DFT results

With PBE, we obtain for Ni₆MnO₈ (R3̄m) a highest spin moment of any atom of 2.762 Bohr magnetons.
With rSCAN, we obtain for ZrTi₂Si₂Ge (Cmmm) (under uniaxial strain of +1.5% in the [100] direction) a density of states N(E) averaged over approximately E_F ± 0.2 eV of 0.493 states/eV per atom, a strain energy of 1.782 meV atom⁻¹ and a uniaxial tensile stress (negative in compression) of 2.280 GPa.